Relaxed structures from a DFT study of P on C's site at the Si core of the basal 30° Shockley partial in SiC (P63mc)

They can include metastable forms and reference structures, such as a clean host or a free molecule. Learned potentials proposed many of the starting structures, and made any amorphous part.

The defect in the dipole's cell (C447PSi448, charge +1), relaxed in r2SCAN:
896
Lattice="19.1785 -20.1684 -0.681 18.2296 20.1684 0.7312 0 0 12.3107" pbc="T T T"
Si 11.867 0.263 0.046
Si 20.803 -2.197 0.132
C 15.392 -0.33 0.086
C 17.274 -17.956 0.194
Si 20.837 -17.334 0.197
C 20.888 -15.444 0.25
C 20.893 -5.354 0.24
Si 19.098 -4.729 0.228
C 19.044 -2.834 0.157
C 24.384 -2.802 0.206
Si 15.486 -2.219 0.192
C 15.554 -15.432 0.286
Si 19.115 -14.809 0.26
C 19.141 -12.914 0.291
C 24.501 -12.932 0.314
Si 15.586 -12.286 0.325
Si 20.925 -12.293 0.291
C 15.592 -10.402 0.325
C 20.931 -10.4 0.302
Si 17.368 -9.772 0.302
Si 22.711 -9.769 0.323
C 17.361 -7.879 0.283
C 22.704 -7.864 0.316
Si 15.58 -7.26 0.298
Si 20.914 -7.247 0.283
C 15.56 -5.375 0.271
Si 13.779 -4.756 0.311
Si 24.461 -4.708 0.282
C 13.739 -2.863 0.275
Si 10.249 -2.319 0.337
C 13.807 -12.9 0.364
C 10.257 -10.388 0.427
C 26.287 -10.412 0.385
Si 12.037 -9.772 0.375
C 12.033 -7.891 0.356
Si 10.253 -7.284 0.417
Si 26.276 -7.257 0.405
C 10.249 -5.413 0.421
C 26.267 -5.345 0.378
Si 26.088 -2.063 0.386
Si 28.072 -9.786 0.454
C 28.068 -7.872 0.48
Si 8.479 -4.785 0.496
C 8.486 -2.907 0.536
C 31.684 -5.357 0.601
Si 29.912 -4.715 0.554
Si 8.667 0.245 0.592
C 3.222 -2.845 0.667
C 30 -2.808 0.651
Si 5.001 -2.223 0.651
Si 31.808 -2.187 0.72
C 5.075 -0.329 0.749
C 31.901 -0.292 0.85
Si 3.328 0.311 0.779
Si 35.431 0.323 0.842
Si 30.176 0.374 0.934
C 3.426 2.201 0.875
Si 7.051 2.783 0.938
C 8.848 2.112 0.989
C 30.213 2.259 1.034
Si 33.746 2.85 0.964
C 7.09 4.681 0.996
Si 5.303 5.333 0.964
Si 7.111 7.85 1.041
Si 28.486 2.98 1.144
Si 10.698 5.291 1.122
Si 32.021 5.38 1.07
C 10.691 7.207 1.125
C 28.492 4.832 1.163
Si 26.711 5.428 1.239
C 26.709 7.302 1.231
Si 12.474 7.845 1.207
Si 28.489 7.909 1.172
C 12.468 9.746 1.219
Si 24.927 10.402 1.227
C 24.929 12.281 1.223
C 24.991 2.273 1.319
C 12.497 4.681 1.258
C 23.179 4.76 1.321
Si 16.075 5.349 1.327
Si 21.4 5.378 1.342
C 16.052 7.245 1.284
C 21.383 7.268 1.309
Si 17.828 7.876 1.304
Si 23.153 7.9 1.284
C 17.819 9.765 1.293
C 23.15 9.778 1.265
Si 14.253 10.384 1.263
Si 19.598 10.399 1.292
C 14.259 12.287 1.284
C 19.606 12.292 1.3
Si 12.482 12.912 1.251
Si 17.832 12.914 1.31
Si 23.16 12.909 1.27
C 17.858 14.804 1.342
C 23.176 14.791 1.301
Si 16.09 15.437 1.343
Si 21.413 15.431 1.338
Si 25.054 0.39 1.449
C 14.339 2.189 1.422
C 19.702 2.218 1.426
Si 12.523 2.783 1.354
Si 17.913 2.839 1.426
Si 23.214 2.878 1.372
C 17.864 4.727 1.358
C 16.142 17.333 1.406
Si 17.932 17.964 1.42
C 23.333 -0.289 1.527
Si 19.797 0.324 1.533
C 18.009 19.859 1.498
C 18.053 -0.321 1.573
Si 14.448 0.298 1.599
C 19.934 -17.96 1.722
Si 18.171 -17.327 1.741
C 16.388 -2.846 1.731
C 21.706 -2.823 1.7
Si 18.141 -2.209 1.684
Si 23.459 -2.176 1.707
C 12.66 -0.352 1.694
C 18.217 -15.439 1.794
Si 16.449 -14.803 1.825
Si 21.793 -14.818 1.798
C 21.818 -12.919 1.828
Si 18.252 -12.29 1.835
C 18.259 -10.402 1.839
Si 20.037 -9.77 1.837
C 14.694 -7.88 1.846
C 20.028 -7.873 1.823
Si 18.244 -7.253 1.815
C 18.222 -5.365 1.779
C 23.576 -5.339 1.821
Si 16.436 -4.739 1.792
Si 21.771 -4.721 1.776
Si 12.825 -2.235 1.807
C 16.472 -12.911 1.855
Si 12.925 -12.271 1.914
Si 23.605 -12.301 1.85
C 12.928 -10.395 1.906
C 23.606 -10.403 1.869
Si 14.702 -9.77 1.866
Si 25.39 -9.777 1.918
C 25.38 -7.867 1.929
Si 12.912 -7.265 1.883
Si 23.591 -7.24 1.863
C 12.893 -5.379 1.866
Si 11.112 -4.758 1.943
Si 27.191 -4.668 1.911
C 27.203 -2.723 1.85
Si 9.364 -9.772 1.974
C 9.363 -7.897 1.961
Si 7.59 -7.275 2.022
Si 28.968 -7.234 2.037
C 7.599 -5.401 2.045
C 11.065 -2.832 1.95
C 28.977 -5.318 2.055
Si 5.84 -4.75 2.106
Si 7.666 -2.26 2.117
Si 32.594 -4.727 2.168
C 5.877 -2.857 2.164
C 32.658 -2.829 2.248
Si 2.353 -2.209 2.218
Si 29.065 -2.147 2.164
C 7.827 -0.369 2.195
Si 34.454 -2.2 2.278
C 2.423 -0.315 2.295
Si 0.673 0.319 2.319
Si 6.027 0.285 2.278
C 34.533 -0.305 2.372
Si 32.78 0.336 2.414
Si 27.64 0.556 2.355
C 6.126 2.172 2.445
Si 4.345 2.817 2.43
C 29.283 -0.284 2.462
C 32.852 2.224 2.501
C 4.395 4.71 2.488
Si 9.78 2.723 2.62
Si 31.102 2.873 2.574
C 9.791 4.642 2.626
C 31.129 4.758 2.617
Si 8.001 5.303 2.559
C 8.008 7.216 2.585
C 27.619 2.374 2.705
Si 29.373 5.425 2.694
C 29.378 7.3 2.703
Si 9.794 7.841 2.654
C 9.789 9.748 2.682
Si 11.572 10.385 2.747
Si 25.851 2.933 2.826
C 25.828 4.8 2.798
Si 13.395 5.326 2.8
Si 24.053 5.404 2.844
C 13.376 7.228 2.761
C 18.72 7.256 2.85
C 24.043 7.286 2.82
Si 15.155 7.863 2.811
Si 20.493 7.887 2.846
Si 25.818 7.909 2.776
C 15.146 9.757 2.808
C 20.486 9.772 2.83
C 25.816 9.78 2.758
Si 16.928 10.393 2.83
Si 22.263 10.404 2.809
C 11.572 12.297 2.774
C 16.936 12.29 2.844
C 22.269 12.291 2.811
Si 15.159 12.912 2.833
Si 20.498 12.915 2.84
C 11.606 2.134 2.896
C 22.35 2.236 2.928
Si 15.236 2.823 2.949
C 15.19 4.712 2.867
C 20.525 4.739 2.892
Si 18.742 5.363 2.889
C 15.186 14.805 2.866
C 20.52 14.801 2.871
Si 18.754 15.435 2.89
C 18.8 17.329 2.949
C 26.051 -0.244 2.985
Si 22.431 0.345 3.045
C 17.035 2.206 2.974
Si 20.569 2.853 2.951
C 15.399 -0.335 3.13
C 20.689 -0.309 3.091
Si 17.142 0.312 3.087
C 19.037 -2.834 3.239
Si 20.794 -2.196 3.215
C 17.274 -17.955 3.272
Si 20.839 -17.334 3.273
C 20.889 -15.444 3.327
Si 19.116 -14.809 3.338
C 15.56 -5.376 3.345
C 20.89 -5.356 3.32
Si 19.096 -4.73 3.307
C 13.739 -2.868 3.332
C 24.439 -2.786 3.262
Si 15.485 -2.223 3.257
Si 26.229 -2.115 3.306
Si 11.79 0.253 3.295
C 15.556 -15.431 3.364
C 13.808 -12.9 3.442
C 19.141 -12.914 3.368
C 24.499 -12.928 3.391
Si 15.586 -12.285 3.401
Si 20.925 -12.293 3.368
C 15.592 -10.402 3.399
C 20.93 -10.401 3.379
Si 17.368 -9.772 3.378
Si 22.71 -9.77 3.401
C 12.033 -7.891 3.433
C 17.36 -7.879 3.359
C 22.701 -7.867 3.395
Si 15.58 -7.261 3.375
Si 20.912 -7.248 3.361
C 26.278 -5.306 3.435
Si 13.78 -4.758 3.383
Si 24.472 -4.694 3.356
C 10.257 -10.386 3.505
C 26.289 -10.411 3.463
Si 12.037 -9.771 3.451
Si 28.071 -9.776 3.53
Si 10.253 -7.285 3.485
Si 26.282 -7.223 3.471
C 10.248 -5.416 3.491
C 28.066 -7.859 3.556
Si 8.476 -4.791 3.585
Si 29.899 -4.701 3.633
C 8.474 -2.918 3.646
Si 10.228 -2.318 3.597
C 31.675 -5.351 3.679
C 3.224 -2.845 3.739
C 29.942 -2.802 3.704
Si 5.003 -2.223 3.72
Si 31.761 -2.184 3.785
C 5.085 -0.328 3.793
Si 3.333 0.311 3.836
Si 8.593 0.26 3.841
C 31.868 -0.29 3.939
Si 35.433 0.324 3.922
C 3.429 2.2 3.949
Si 30.113 0.359 4.014
Si 7.036 2.799 4.023
Si 33.747 2.851 4.043
Si 5.3 5.338 4.043
C 8.812 2.136 4.086
C 30.208 2.245 4.112
C 7.082 4.691 4.075
Si 32.022 5.381 4.149
Si 7.112 7.851 4.119
C 10.217 -0.508 4.16
Si 28.477 2.936 4.228
C 28.488 4.808 4.244
Si 10.7 5.292 4.197
C 10.691 7.208 4.201
Si 28.488 7.912 4.25
C 12.503 4.686 4.33
Si 26.714 5.425 4.317
C 26.711 7.301 4.308
Si 12.474 7.848 4.284
C 12.466 9.751 4.295
C 23.15 9.779 4.343
Si 14.251 10.387 4.34
Si 24.927 10.403 4.304
C 24.93 12.283 4.299
Si 12.476 12.919 4.329
Si 23.16 12.91 4.345
C 24.994 2.269 4.385
Si 12.536 2.793 4.425
Si 23.217 2.875 4.444
C 17.862 4.726 4.436
C 23.18 4.759 4.397
Si 16.074 5.348 4.406
Si 21.401 5.378 4.418
C 16.052 7.244 4.362
C 21.383 7.268 4.386
Si 17.827 7.876 4.382
Si 23.153 7.901 4.361
C 17.819 9.765 4.371
Si 19.598 10.399 4.37
C 14.255 12.29 4.361
C 19.606 12.292 4.378
Si 17.832 12.914 4.388
C 17.858 14.803 4.42
C 23.176 14.792 4.374
Si 16.09 15.437 4.421
Si 21.414 15.431 4.413
Si 25.101 0.381 4.489
C 14.356 2.19 4.494
C 19.698 2.218 4.505
Si 17.909 2.837 4.504
C 16.145 17.332 4.486
Si 17.934 17.964 4.5
C 23.354 -0.284 4.581
Si 19.783 0.324 4.611
C 18.01 19.859 4.578
C 18.032 -0.319 4.653
Si 14.533 0.297 4.662
C 19.937 -17.96 4.799
Si 18.173 -17.328 4.819
Si 21.775 -4.718 4.849
C 16.374 -2.843 4.81
C 21.722 -2.82 4.767
Si 18.129 -2.208 4.762
Si 23.488 -2.17 4.755
C 12.845 -0.368 4.75
C 18.218 -15.439 4.872
Si 16.45 -14.802 4.903
Si 21.79 -14.814 4.876
C 16.471 -12.91 4.933
C 21.817 -12.916 4.906
Si 18.252 -12.29 4.912
Si 23.605 -12.3 4.929
C 18.258 -10.402 4.917
C 23.609 -10.401 4.946
Si 14.707 -9.775 4.944
Si 20.036 -9.771 4.915
C 14.705 -7.893 4.924
C 20.026 -7.874 4.901
Si 18.242 -7.254 4.893
Si 23.593 -7.237 4.935
C 12.927 -5.418 4.944
C 18.217 -5.365 4.857
C 23.576 -5.338 4.891
Si 16.43 -4.738 4.87
C 27.199 -2.733 4.887
Si 12.871 -2.262 4.881
Si 12.925 -12.27 4.991
C 12.929 -10.394 4.984
Si 25.392 -9.769 4.991
C 9.365 -7.889 5.04
C 25.385 -7.854 4.996
Si 12.929 -7.285 4.96
Si 11.153 -4.838 5.018
Si 27.187 -4.664 4.98
C 11.166 -3.009 5.02
Si 9.366 -9.768 5.053
Si 7.589 -7.277 5.101
Si 28.967 -7.23 5.114
C 7.591 -5.405 5.125
C 28.973 -5.321 5.134
Si 5.83 -4.756 5.184
Si 32.59 -4.724 5.241
C 5.845 -2.871 5.244
Si 7.603 -2.252 5.199
Si 29.027 -2.144 5.23
C 32.644 -2.828 5.311
Si 2.362 -2.209 5.295
Si 34.445 -2.2 5.348
C 7.615 -0.359 5.296
C 2.443 -0.314 5.372
C 34.533 -0.305 5.445
Si 0.682 0.318 5.396
Si 5.93 0.301 5.369
C 29.163 -0.26 5.52
Si 32.782 0.335 5.477
C 6.102 2.186 5.526
Si 4.335 2.829 5.511
C 32.852 2.224 5.576
Si 31.101 2.869 5.642
C 4.388 4.718 5.566
Si 8.003 5.304 5.636
Si 9.799 2.736 5.687
C 9.797 4.649 5.702
C 31.129 4.755 5.692
C 8.009 7.216 5.662
Si 9.794 7.843 5.731
C 27.589 2.379 5.776
Si 29.374 5.427 5.763
C 13.374 7.227 5.839
C 29.378 7.3 5.777
C 9.788 9.752 5.758
C 25.816 9.782 5.835
Si 11.571 10.388 5.824
C 10.244 -0.517 5.899
Si 25.835 2.943 5.891
C 15.188 4.712 5.948
C 25.822 4.806 5.874
Si 13.392 5.323 5.88
Si 24.049 5.408 5.92
C 18.721 7.256 5.927
C 24.042 7.289 5.897
Si 15.154 7.863 5.889
Si 20.493 7.887 5.923
Si 25.818 7.91 5.853
C 15.145 9.758 5.885
C 20.487 9.772 5.907
Si 16.927 10.393 5.907
Si 22.263 10.405 5.887
C 11.57 12.299 5.852
C 16.934 12.29 5.921
C 22.27 12.293 5.889
Si 15.157 12.913 5.91
Si 20.499 12.915 5.917
C 15.183 14.806 5.943
C 20.522 14.802 5.949
C 25.942 -0.276 6.031
C 11.637 2.152 5.955
C 22.353 2.236 6.002
Si 15.232 2.822 6.03
Si 20.57 2.852 6.027
C 20.526 4.739 5.969
Si 18.743 5.363 5.966
Si 18.757 15.436 5.968
C 18.807 17.33 6.026
Si 22.438 0.344 6.103
Si 27.589 0.561 6.132
C 17.032 2.207 6.056
C 15.391 -0.33 6.242
C 20.694 -0.309 6.16
Si 11.867 0.263 6.202
Si 17.138 0.312 6.185
C 17.274 -17.955 6.348
C 19.039 -2.834 6.31
C 24.42 -2.799 6.33
Si 15.485 -2.219 6.348
Si 20.796 -2.197 6.28
Si 26.196 -2.132 6.31
Si 20.838 -17.333 6.352
C 15.555 -15.431 6.441
C 20.888 -15.443 6.405
Si 19.115 -14.809 6.416
C 19.141 -12.914 6.446
Si 20.925 -12.293 6.447
C 17.36 -7.879 6.439
Si 20.912 -7.248 6.436
C 15.56 -5.375 6.426
C 20.89 -5.356 6.394
Si 19.097 -4.73 6.382
Si 24.465 -4.701 6.427
C 13.738 -2.863 6.431
C 13.807 -12.9 6.519
C 24.501 -12.931 6.469
Si 15.586 -12.285 6.48
C 15.592 -10.402 6.48
C 20.93 -10.4 6.457
C 26.289 -10.412 6.537
Si 12.037 -9.772 6.531
Si 17.368 -9.772 6.457
Si 22.71 -9.77 6.477
C 12.033 -7.891 6.511
C 22.701 -7.866 6.469
Si 15.58 -7.26 6.453
Si 26.281 -7.223 6.543
C 26.274 -5.306 6.51
Si 13.779 -4.756 6.466
Si 10.249 -2.319 6.492
C 10.257 -10.388 6.582
Si 28.071 -9.776 6.607
C 28.065 -7.858 6.634
Si 10.253 -7.284 6.572
C 10.249 -5.413 6.577
Si 8.479 -4.785 6.651
Si 29.9 -4.699 6.703
C 8.486 -2.907 6.691
Si 8.667 0.245 6.747
C 31.675 -5.35 6.756
C 3.224 -2.846 6.823
C 29.943 -2.799 6.769
Si 5.001 -2.223 6.807
Si 31.765 -2.189 6.85
C 5.075 -0.329 6.905
Si 3.329 0.311 6.934
C 31.882 -0.294 6.998
Si 35.43 0.324 6.995
C 3.427 2.201 7.03
Si 30.145 0.351 7.07
C 8.848 2.112 7.145
Si 7.051 2.783 7.094
Si 33.746 2.85 7.118
Si 5.304 5.333 7.12
C 30.202 2.246 7.182
C 7.09 4.681 7.151
Si 32.021 5.381 7.224
Si 7.112 7.851 7.194
Si 28.481 2.98 7.295
C 28.491 4.832 7.318
Si 10.698 5.292 7.277
C 10.691 7.208 7.279
Si 28.488 7.909 7.327
C 12.497 4.681 7.413
Si 26.71 5.427 7.394
C 16.053 7.245 7.439
C 26.709 7.302 7.386
Si 12.473 7.849 7.361
Si 23.153 7.901 7.439
C 12.466 9.752 7.372
C 17.819 9.765 7.448
C 23.15 9.778 7.421
Si 14.251 10.387 7.418
Si 19.598 10.399 7.448
Si 24.927 10.402 7.383
C 14.255 12.29 7.439
C 24.93 12.281 7.378
Si 12.476 12.92 7.405
Si 23.16 12.909 7.425
C 24.989 2.273 7.458
Si 12.522 2.783 7.509
Si 23.213 2.878 7.521
C 17.864 4.727 7.513
C 23.178 4.761 7.475
Si 16.076 5.349 7.483
Si 21.4 5.378 7.496
C 21.383 7.268 7.464
Si 17.828 7.876 7.459
C 19.606 12.292 7.455
Si 17.832 12.914 7.464
C 17.858 14.804 7.496
C 23.176 14.791 7.457
Si 16.089 15.437 7.496
Si 21.414 15.431 7.493
Si 25.043 0.389 7.555
C 14.339 2.189 7.577
C 19.703 2.218 7.581
Si 17.913 2.839 7.581
C 16.144 17.333 7.556
Si 17.933 17.964 7.573
C 18.053 -0.321 7.728
C 23.325 -0.291 7.667
Si 19.797 0.324 7.686
C 18.009 19.859 7.652
C 21.704 -2.825 7.839
Si 18.141 -2.209 7.839
Si 23.454 -2.176 7.811
C 12.661 -0.353 7.849
Si 14.448 0.298 7.755
C 19.934 -17.959 7.877
Si 18.171 -17.327 7.896
C 18.217 -15.439 7.949
C 18.222 -5.365 7.934
Si 16.436 -4.739 7.947
Si 21.77 -4.722 7.925
C 16.388 -2.846 7.887
C 27.194 -2.719 7.917
Si 16.449 -14.803 7.98
Si 21.793 -14.818 7.953
C 16.472 -12.911 8.01
C 21.817 -12.919 7.983
Si 18.252 -12.29 7.99
Si 23.604 -12.302 8.005
C 18.259 -10.402 7.994
C 23.606 -10.404 8.023
Si 14.702 -9.77 8.022
Si 20.037 -9.77 7.993
C 14.694 -7.88 8.002
C 20.028 -7.873 7.979
Si 12.912 -7.265 8.038
Si 18.244 -7.254 7.971
Si 23.59 -7.242 8.01
C 12.893 -5.379 8.022
C 23.574 -5.342 7.967
Si 27.185 -4.666 8.048
Si 12.825 -2.235 7.963
Si 12.925 -12.271 8.069
C 12.928 -10.396 8.061
Si 9.364 -9.772 8.13
Si 25.389 -9.778 8.063
C 9.362 -7.898 8.117
C 25.379 -7.87 8.063
Si 11.113 -4.758 8.099
C 11.066 -2.833 8.106
Si 7.59 -7.275 8.177
Si 28.967 -7.231 8.191
C 7.599 -5.401 8.201
C 28.974 -5.312 8.213
Si 5.84 -4.75 8.261
Si 32.594 -4.726 8.316
C 5.878 -2.857 8.32
Si 7.666 -2.26 8.273
Si 29.06 -2.146 8.304
C 32.657 -2.827 8.378
Si 2.353 -2.209 8.373
Si 34.452 -2.2 8.42
C 7.827 -0.369 8.351
Si 6.027 0.285 8.433
C 2.423 -0.315 8.45
C 34.53 -0.304 8.522
Si 0.673 0.319 8.473
Si 27.631 0.564 8.487
C 29.268 -0.285 8.623
Si 32.776 0.337 8.557
C 6.126 2.172 8.601
Si 4.345 2.817 8.586
C 4.395 4.71 8.643
C 32.849 2.225 8.651
Si 31.099 2.874 8.718
Si 8.001 5.303 8.714
C 8.008 7.216 8.739
Si 9.78 2.723 8.775
C 9.791 4.642 8.78
C 31.128 4.757 8.768
Si 29.372 5.424 8.849
Si 9.794 7.841 8.807
C 9.789 9.749 8.834
C 27.616 2.374 8.858
C 13.376 7.228 8.915
C 29.377 7.299 8.858
Si 25.817 7.908 8.931
C 25.815 9.779 8.914
Si 11.571 10.386 8.902
C 11.57 12.299 8.93
Si 25.847 2.927 8.975
C 15.191 4.712 9.022
C 20.526 4.738 9.048
C 25.826 4.796 8.951
Si 13.395 5.326 8.954
Si 18.743 5.362 9.045
Si 24.052 5.403 8.998
C 18.721 7.256 9.005
C 24.043 7.285 8.975
Si 15.155 7.863 8.966
Si 20.493 7.887 9.001
C 15.146 9.757 8.962
C 20.486 9.771 8.985
Si 16.928 10.393 8.984
Si 22.263 10.404 8.965
C 16.935 12.29 8.998
C 22.269 12.291 8.967
Si 15.159 12.912 8.987
Si 20.498 12.915 8.995
C 15.185 14.805 9.019
C 20.52 14.801 9.026
Si 18.755 15.435 9.045
C 26.011 -0.196 9.098
C 11.606 2.134 9.051
C 17.036 2.206 9.13
C 22.354 2.235 9.082
Si 15.236 2.823 9.105
Si 20.571 2.852 9.106
C 18.801 17.329 9.103
Si 26.089 -2.033 9.209
C 20.692 -0.31 9.245
Si 17.144 0.311 9.242
Si 22.433 0.343 9.193
C 15.4 -0.335 9.286
C 17.273 -17.955 9.426
Si 20.839 -17.334 9.428
C 19.042 -2.834 9.393
C 24.394 -2.791 9.383
Si 15.486 -2.223 9.413
Si 20.8 -2.197 9.364
C 15.555 -15.431 9.518
C 20.889 -15.444 9.482
Si 19.115 -14.809 9.493
C 19.141 -12.914 9.524
C 24.499 -12.928 9.546
Si 20.925 -12.293 9.524
C 20.931 -10.4 9.535
Si 17.368 -9.772 9.534
C 17.361 -7.879 9.515
C 22.703 -7.866 9.549
Si 15.581 -7.261 9.531
Si 20.914 -7.247 9.516
C 15.561 -5.376 9.501
C 20.892 -5.354 9.475
Si 13.78 -4.758 9.539
Si 19.097 -4.729 9.462
Si 24.465 -4.705 9.5
C 13.74 -2.868 9.487
Si 11.79 0.253 9.45
C 13.807 -12.9 9.597
Si 15.586 -12.286 9.556
C 15.592 -10.402 9.555
C 26.287 -10.412 9.615
Si 12.037 -9.772 9.607
Si 22.711 -9.77 9.556
C 12.033 -7.892 9.588
Si 10.253 -7.286 9.641
Si 26.273 -7.26 9.606
C 10.248 -5.416 9.647
C 26.267 -5.35 9.567
C 10.256 -10.387 9.66
Si 28.072 -9.785 9.682
C 28.068 -7.87 9.709
Si 8.476 -4.791 9.74
C 31.682 -5.356 9.834
Si 29.911 -4.711 9.785
C 8.474 -2.918 9.802
C 29.989 -2.802 9.848
Si 10.228 -2.318 9.753
C 3.223 -2.845 9.894
Si 5.002 -2.223 9.876
Si 31.799 -2.184 9.919
C 5.084 -0.328 9.948
Si 3.332 0.31 9.991
Si 8.593 0.26 9.997
C 31.875 -0.288 10.089
Si 35.432 0.324 10.073
C 3.429 2.2 10.104
Si 30.127 0.382 10.155
C 8.812 2.136 10.241
Si 7.036 2.799 10.179
Si 33.746 2.851 10.195
C 7.082 4.691 10.231
Si 5.3 5.338 10.198
C 10.217 -0.508 10.315
C 30.211 2.257 10.261
Si 32.022 5.381 10.301
Si 7.111 7.85 10.273
Si 28.476 2.935 10.382
C 28.486 4.806 10.399
Si 10.7 5.292 10.351
C 10.691 7.207 10.355
Si 12.475 7.845 10.438
Si 28.487 7.911 10.405
C 12.468 9.747 10.447
C 24.996 2.268 10.544
C 12.503 4.686 10.485
Si 26.712 5.421 10.472
C 16.052 7.244 10.517
C 21.383 7.267 10.542
C 26.71 7.298 10.464
Si 17.827 7.876 10.537
Si 23.153 7.9 10.516
C 17.819 9.765 10.526
C 23.15 9.778 10.498
Si 14.253 10.385 10.495
Si 19.598 10.399 10.525
Si 24.927 10.402 10.46
C 14.259 12.287 10.516
C 19.606 12.292 10.533
C 24.93 12.283 10.455
Si 12.482 12.914 10.482
Si 17.832 12.914 10.542
Si 23.16 12.91 10.501
C 23.176 14.792 10.529
Si 25.093 0.384 10.649
C 14.356 2.19 10.649
Si 12.536 2.793 10.58
Si 23.219 2.874 10.6
C 17.863 4.725 10.591
C 23.181 4.758 10.553
Si 16.074 5.347 10.561
Si 21.402 5.377 10.574
C 17.858 14.804 10.574
Si 16.09 15.437 10.574
Si 21.413 15.431 10.569
C 16.143 17.333 10.635
C 23.353 -0.285 10.738
C 19.701 2.217 10.66
Si 17.911 2.837 10.659
Si 17.933 17.964 10.652
C 18.009 19.859 10.732
C 18.036 -0.32 10.809
Si 14.534 0.297 10.817
Si 19.788 0.323 10.767
C 21.724 -2.819 10.922
Si 18.134 -2.208 10.918
Si 23.484 -2.165 10.911
C 12.845 -0.368 10.906
C 19.936 -17.961 10.954
Si 18.172 -17.329 10.974
C 18.217 -15.439 11.027
Si 21.79 -14.814 11.031
Si 18.243 -7.253 11.049
C 18.219 -5.364 11.012
C 23.58 -5.333 11.046
Si 16.432 -4.738 11.025
Si 21.774 -4.717 11.005
C 16.378 -2.843 10.965
P 27.218 -2.703 11.008
Si 12.871 -2.262 11.036
Si 16.449 -14.803 11.058
C 16.471 -12.911 11.088
C 21.816 -12.917 11.062
Si 12.925 -12.27 11.146
Si 18.252 -12.29 11.068
Si 23.604 -12.301 11.084
C 12.929 -10.394 11.139
C 18.259 -10.401 11.072
C 23.607 -10.403 11.102
Si 14.707 -9.775 11.099
Si 20.036 -9.77 11.071
Si 25.39 -9.777 11.146
C 14.705 -7.893 11.079
C 20.028 -7.873 11.056
Si 12.929 -7.285 11.116
Si 23.594 -7.239 11.091
C 12.927 -5.419 11.099
Si 27.193 -4.899 11.14
Si 9.366 -9.768 11.208
C 9.365 -7.89 11.195
C 25.385 -7.863 11.152
Si 11.153 -4.838 11.173
C 11.166 -3.009 11.175
Si 7.588 -7.277 11.256
Si 28.987 -7.273 11.27
C 7.59 -5.405 11.281
C 29.004 -5.371 11.29
Si 5.83 -4.756 11.339
Si 32.596 -4.727 11.396
C 5.844 -2.871 11.399
Si 7.603 -2.252 11.354
Si 29.283 -2.065 11.432
C 32.654 -2.826 11.466
Si 2.36 -2.21 11.45
Si 34.453 -2.2 11.502
C 7.615 -0.359 11.451
C 2.441 -0.314 11.527
Si 5.93 0.301 11.525
C 34.537 -0.305 11.599
Si 0.681 0.317 11.551
Si 32.79 0.337 11.631
C 29.22 -0.216 11.694
C 6.101 2.186 11.681
C 32.853 2.225 11.73
Si 4.335 2.829 11.666
C 4.388 4.718 11.721
Si 9.799 2.736 11.842
Si 31.105 2.875 11.797
C 31.13 4.758 11.847
Si 8.003 5.304 11.791
C 8.008 7.216 11.818
C 27.595 2.371 11.935
C 9.797 4.649 11.857
Si 29.374 5.427 11.918
C 29.378 7.3 11.932
Si 9.794 7.839 11.886
C 9.79 9.747 11.913
C 25.823 4.801 12.032
Si 13.393 5.322 12.035
C 13.374 7.226 11.994
Si 15.154 7.862 12.044
Si 25.818 7.909 12.008
C 15.145 9.756 12.04
C 25.816 9.782 11.991
Si 11.578 10.375 11.98
Si 22.263 10.405 12.042
C 11.585 12.28 12.007
C 22.27 12.293 12.044
C 10.243 -0.517 12.054
C 11.637 2.152 12.111
Si 25.838 2.936 12.054
C 15.189 4.712 12.103
C 20.527 4.738 12.125
Si 18.744 5.362 12.122
Si 24.05 5.406 12.076
C 18.721 7.256 12.082
C 24.042 7.287 12.053
Si 20.493 7.887 12.078
C 20.487 9.772 12.062
Si 16.928 10.392 12.062
C 16.936 12.289 12.076
Si 15.159 12.911 12.065
Si 20.498 12.915 12.073
C 15.186 14.805 12.098
C 20.521 14.802 12.104
Si 18.756 15.436 12.123
C 25.935 -0.249 12.214
C 17.033 2.206 12.211
C 22.357 2.234 12.161
Si 15.233 2.822 12.185
Si 20.573 2.851 12.183
C 18.804 17.33 12.181
C 20.7 -0.309 12.319
Si 17.139 0.312 12.34
Si 22.445 0.343 12.268
Si 27.603 0.557 12.31
